DFT results

compound  space group  case  theory  remark  result  experiment
Be2Zn3SSe4  R3m  at 6 GPa  AK13  -  calculated band gap 3.56 eV  -
Sc₄Au₃In  #166  -  LDA+SOC  -  density of states within about 0.2 eV of the Fermi level 0.847 states/eV per atom  -
SmAg₂In  #139  -  SevenNet-l3i5 (machine-learned potential)  -  shear modulus (Hill average) 14.31 GPa; Young's modulus (Hill average) 40.30 GPa; Poisson's ratio (Hill average) 0.407; longitudinal speed of sound in a polycrystal 3.204 km/s; transverse speed of sound in a polycrystal 1.266 km/s; elastic Debye temperature 151.6 K  -
Fe7Ga  I4/mmm  -  r2SCAN+rVV10  -  formation energy -0.07 eV/atom  -
HfVF₆  #225  -  hybrid DFT (HSE06)  -  calculated band gap 3.91 eV  -
HfTaN₂  #141  -  SevenNet-0 (machine-learned potential)  -  volume 11.3 Å³/atom  -
Co2VSi2  I4/mmm  -  MS2  -  density of states within about 0.2 eV of the Fermi level 0.533 states/eV per atom  -
Ti2Pt2Au2InAl  P-4m2  -  hybrid DFT (HSE06)  -  calculated band gap 0.00 eV  -
BaPtNiAs2  I-4m2  -  r2SCAN+rVV10  -  volume 21.1 Å³/atom  -
NaLiCl₂  #38  -  PET-OMat-S (machine-learned potential)  doubtful: the cell and its end members may not have kept one structure  energy of mixing from LiCl and NaCl in the P63/mmc structure 44.50 meV/atom  -
CuPt-ordered GaAlAs₂  -  +0.75% biaxial strain in the (0001) plane  evGW0@r2SCAN  -  calculated band gap 1.82 eV  -
Mg₂CdNi₃Zn₂  #71  on the lattice of Mg2CdPd3Zn2  DFT (r2SCAN)  -  density of states within about 0.2 eV of the Fermi level 0.391 states/eV per atom  -
RaInO6I  P312  -  GAM  without LO-TO splitting  highest zone-center phonon frequency 672 cm-1  -
CsRbBi₂F₈  #5  -  SevenNet-l3i5+D3(BJ) (machine-learned potential)  -  shear modulus (Hill average) 11.68 GPa; Young's modulus (Hill average) 31.20 GPa; Poisson's ratio (Hill average) 0.335; longitudinal speed of sound in a polycrystal 2.885 km/s; transverse speed of sound in a polycrystal 1.437 km/s; elastic Debye temperature 179.0 K  -
CrAu₅  #65  -1.5% biaxial strain in the (001) plane  r2SCAN-L  -  net magnetic moment 0.00 μB/atom  -
Ra₂YBiO₆  #12  -  DFT-PBEsol  -  volume 16.1 Å³/atom  -
MnSe₂  #194  on the lattice of VSe2  r2SCAN+SOC  -  net magnetic moment 1.00 μB/atom  MnSe2 (P-3m1): saturation moment per atom = 1.3 μB (monolayer, film, approximate, MBE-grown on GaSe-seeded GaAs)
MoWGe2Si2  C2/m  -  DFT (r2SCAN)  -  density 9.377 g/cm³; mean distance to the nearest neighbour 2.624 Å; lattice constant a 8.637 Å; lattice constant b 3.263 Å; lattice constant c 6.534 Å; β of the conventional cell 112.2 °  -
NbIrAgPt  Pmmm  on the lattice of NbIrRhPt  DFT (r2SCAN)  -  density of states within about 0.2 eV of the Fermi level 0.959 states/eV per atom; mean Fermi velocity 3.219 10⁵ m/s; Drude plasma energy (mean over directions) 5.167 eV; resistivity times mean free path, ρλ (mean over directions) 7.894 10⁻¹⁶ Ω m²  -
In2SnGeTe6  P31m  -  r2SCAN+D3(BJ)  -  calculated band gap 0.65 eV  -
Hf₂AlSi₂  #12  -  hybrid DFT (HSE06)  -  volume 16.7 Å³/atom  -
AgZnGa₆  #123  -  PET-OMat-S (machine-learned potential)  without LO-TO splitting  highest zone-center phonon frequency 142 cm-1  -
In₂BrCl  #6  -  AFQMC  -  cohesive energy 2.893 eV/atom  -
NbSi2  Cmcm  -1.2% biaxial strain in the (001) plane  DFT (r2SCAN)  -  lowest optical phonon at the zone centre (negative if imaginary) 105.6 cm⁻¹  -